Task: estimate the HSE06 result for the point defect In_Hf in orthorhombic HfO2 [Pca21] (net magnetization 1 μB (q = 0), 0 μB (q = -1)) (remark: the same atoms are lower as another defect; such energies were too low in their lab check).
Answer: vertical emission energy for recombination of a conduction band electron with the defect in charge state 0 4.01 eV and vertical absorption energy for exciting a valence band electron to the defect at charge 0 2.08 eV